gas-phase reaction B(iBu)3 → BH(iBu)2 + Me2C=CH2 | transition-state theory on r2SCAN-D4//ωB97M-V (remark: not checked against measurements; the saddle lies below the separated products) | log10 of the high-pressure-limit unimolecular rate constant k∞ in s⁻¹ at 200 °C: 0.9 | log10 of the high-pressure-limit unimolecular rate constant k∞ in s⁻¹ at 300 °C: 3.0 | log10 of the high-pressure-limit unimolecular rate constant k∞ in s⁻¹ at 400 °C: 4.5
gas-phase reaction In(iBu)3 → InH(iBu)2 + Me2C=CH2 | transition-state theory on r2SCAN-D4//PBE0-D3(BJ) (remark: not checked against measurements) | log10 of the high-pressure-limit unimolecular rate constant k∞ in s⁻¹ at 200 °C: 0.3 | log10 of the high-pressure-limit unimolecular rate constant k∞ in s⁻¹ at 300 °C: 2.5 | log10 of the high-pressure-limit unimolecular rate constant k∞ in s⁻¹ at 400 °C: 4.0